DFT results

r²SCAN+U gives MnVP$_{2}$O$_{7}$ (No. 5) a net magnetization of 0.2 Bohr magnetons per atom.
r²SCAN+rVV10 predicts that ZrVTe$_{4}$ (No. 10) has a net magnetization of 0.2 Bohr magnetons per atom.
DFT-r2SCAN predicts that VFeSi (No. 38) has a net magnetization of 0.0 Bohr magnetons per atom.
DFT-r2SCAN gives MgVSn$_{4}$ (No. 140) a net magnetization of 0.4 Bohr magnetons per atom.
r²SCAN+U+rVV10 predicts that CuFeBr$_{4}$ (No. 20) has a net magnetization of 0.0 Bohr magnetons per atom.
DFT-r2SCAN predicts that Hf$_{2}$Fe$_{3}$Ir (No. 194) has a net magnetization of 0.0 Bohr magnetons per atom.
r²SCAN+U gives Ca$_{2}$TaMoO$_{6}$ (No. 14) a net magnetization of 0.0 Bohr magnetons per atom.
DFT-r2SCAN predicts that MnNi$_{2}$P (No. 62) has a net magnetization of 0.0 Bohr magnetons per atom.
r²SCAN+rVV10 predicts that Rb$_{3}$Ce$_{2}$NpS$_{6}$ (No. 12) has a net magnetization of 0.5 Bohr magnetons per atom.
As measured, FeCo (Pm-3m) has a saturation moment per atom of 2.42 μB (ordered alloy). DFT-r2SCAN predicts that FeCo (No. 38) has a net magnetization of 2.3 Bohr magnetons per atom.
DFT-r2SCAN gives LaPaV2O8 (I-4) a net magnetization of 0.2 Bohr magnetons per atom.
DFT-r2SCAN gives Cr$_{3}$C$_{2}$ (chrome carbide) (No. 63) a net magnetization of 0.0 Bohr magnetons per atom.
DFT-r2SCAN gives CrPt$_{6}$Ag (No. 123) a net magnetization of 0.0 Bohr magnetons per atom.
DFT-r2SCAN predicts that Ag3ZnF7 (Cm) has a net magnetization of 0.0 Bohr magnetons per atom.
DFT-r2SCAN predicts that Ni$_{4}$PdPt (No. 12) has a net magnetization of 0.7 Bohr magnetons per atom.
DFT-r2SCAN predicts that Gd$_{3}$NbO$_{7}$ (No. 7) has a net magnetization of 0.0 Bohr magnetons per atom.